Computed values

Task: estimate the HSE06 result for Te on Se's site in free-standing monolayer InSe (remark: such sites, shapes and spins missed their lab check).
Answer: spin magnetic moment per supercell, charge state +1 1 μ_B, shortest Te–In interatomic distance at charge +1 2.80 angstrom, net Bader charge of Te in the +1 charge state -0.54 e, spin magnetic moment per supercell, charge state 0 0.0 μ_B, shortest Te–In interatomic distance at charge 0 2.82 angstrom and net Bader charge of Te in the 0 charge state -0.56 e

Q: What does transition-state theory on ωB97M-V//r2SCAN+rVV10 give for Mo(CO)6 adsorbed on a full inhibitor layer of 2,2,6,6-tetramethyl-3,5-heptanedione (enol) (bound by Hthd + OH* → C11H19O2* + H2O; 1.8 per nm²), less one molecule per cell, on a-Al2O3 (7.2 OH/nm²) (1.11 nm² cell) (remark: not checked against measurements; one patch of a glass that a learned potential made; the slab has a lower form; with estimated vibrations)?
A: The Arrhenius E_a for molecular desorption at 250 °C is 0.69 eV, the decadic logarithm of the molecular desorption rate constant in s⁻¹ at 150 °C is 8.2, the decadic logarithm of the molecular desorption rate constant in s⁻¹ at 250 °C is 9.8 and the decadic logarithm of the molecular desorption rate constant in s⁻¹ at 350 °C is 10.9.

Task: estimate the transition-state theory on optB88-vdW//r2SCAN+rVV10 result for dicarbonyl(methylcyclopentadienyl)(nitrosyl)molybdenum adsorbed on a full inhibitor layer of bis(dimethylamino)dimethylsilane (bound by SiMe2(NMe2)2 → SiC4H12N* + C2H6N*; 1.3 per nm²), less one molecule per cell, on pristine W(110) (1.48 nm² cell, gas at 10 Pa) (remark: not checked against measurements; with estimated vibrations).
Answer: log10 of the fractional coverage of physisorbed or chemisorbed intact molecules in equilibrium with the gas at 250 °C, not counting reactions 0.0

Q: What does detailed balance with unit sticking on optB88-vdW//rev-vdW-DF2 give for the BH2Cl/Ru(0001) adsorption system (remark: the same calculation in rev-vdW-DF2 missed its lab check on binding energies)?
A: The log10 of the desorption rate constant in s⁻¹ at 200 °C is -8.5, the log10 of the desorption rate constant in s⁻¹ at 300 °C is -4.0 and the log10 of the desorption rate constant in s⁻¹ at 400 °C is -0.9.